| formula | symmetry | system | functional | remark | density of states within about 0.2 eV of the Fermi level [states/eV per atom] |
|---|---|---|---|---|---|
| Bi$_{2}$Mg | C2/m | (001) surface plane, film 8.6 angstroms in thickness | r²SCAN | doubtful | 0.441 |
| Cu$_{2}$Si$_{2}$Y | I4/mmm | (100) surface plane, film 3.9 angstroms in thickness | GGA-PBEsol | - | 0.383 |